First-principles data

Task: estimate the HISS result for neutral Al_Pt in SrPtCuAl5 in Imm2 (32-atom cell).
Answer: electronic DOS in a window of about ±0.4 eV centered on the Fermi energy 0.220 states/eV per atom

Task: estimate the DFT-HSE06 result for Ga2SiSe in I-42d.
Answer: mean atomic volume 23.2 Å³ per atom

Q: What does DFT-HSE06 give for neutral V_Ga (site 1 of 3) in Ga3AlP2Sb2 in Pm (32-atom cell)?
A: The computed energy gap between occupied and unoccupied states is 0.000 eV.

Task: estimate the DFT-HSE06 result for the (10-10) surface of Mg6ZnIn2 in P-62m (14.0 Å film).
Answer: electronic DOS in a window of about ±0.2 eV centered on the Fermi energy 0.368 states/eV per atom

Q: What does DFT-r2SCAN give for Pb_As in BaScAs in P4/nmm (1 in 8)?
A: The electronic DOS in a window of about ±0.4 eV centered on the Fermi energy is 0.932 states/eV per atom.

Task: estimate the DFT (LDA) result for the (001) surface of Sc5Co2 in C2/c (9.5 Å film).
Answer: WF 3.46 eV

Q: What does DFT-r2SCAN give for neutral V_Fe (site 6 of 6) in MnFe14Ga in Cmmm (32-atom cell, from the pure elements)?
A: The ΔE_f is 1.82 eV.

Q: What does DFT-PBEsol give for ordered ZnP0.5Sb1.5 in Cmc21?
A: The electronic DOS in a window of about ±0.4 eV centered on the Fermi energy is 0.239 states/eV per atom.

Q: What does AM05 give for Sr2Ni4MgZn5 in Cmmm (remark: doubtful: it includes the strain energy of another functional's geometry)?
A: The energy relative to the composition-weighted average of SrNi2Zn3 and SrNi2Mg3 in their P6/mmm forms is -0.658 meV per atom.

Task: estimate the DFT-PBEsol result for VNiGa2 in P4/mmm.
Answer: ΔE_f -0.32 eV/atom

Q: What does DFT-r2SCAN give for a neutral Ti vacancy (site 1 of 5) in Ti5CrC2N4 in P1 (24-atom cell)?
A: The electronic DOS in a window of about ±0.4 eV centered on the Fermi energy is 0.214 states/eV per atom, the spin polarization near E_F is 0.70 %, the M_tot per cell is 4.769 μ_B and the largest atomic spin magnetic moment is 2.322 μ_B.

Q: What does r2SCAN+SOC give for the (10-10) surface of VMoSi in P-62m (5.7 Å film) (remark: doubtful: it includes the strain energy of another functional's geometry)?
A: The surface energy γ is 2.63 J m-2.

Q: What does PET-OMat-S (machine-learned potential) give for FeCo3Pt2Ni6 in Immm?
A: The ΔE_f is -0.06 eV/atom.

Task: estimate the DFT-PBEsol result for the (10-10) surface plane of Na6OTe2 in P-3m1 (5.9 Å film).
Answer: surface energy γ 0.43 J m-2

Q: What does vdW-DF2 give for neutral V_N (site 8 of 8) in In6GaAlN8 in Pm (32-atom cell) (remark: doubtful)?
A: The M_tot per cell is 0.006 μ_B and the largest atomic spin magnetic moment is 0.001 μ_B.

Task: estimate the PET-OMat-S (machine-learned potential) result for In5PAs3Sb in Imm2.
Answer: isotropic shear modulus μ (Hill approximation) 24.18 GPa, Young's modulus (Voigt–Reuss–Hill average) 61.92 GPa, Poisson's ratio (Hill) 0.281, empirical Vickers hardness estimate 3.651 GPa, speed of sound (longitudinal, polycrystalline) 3.898 km s⁻¹ and S-wave velocity of the polycrystalline material 2.153 km s⁻¹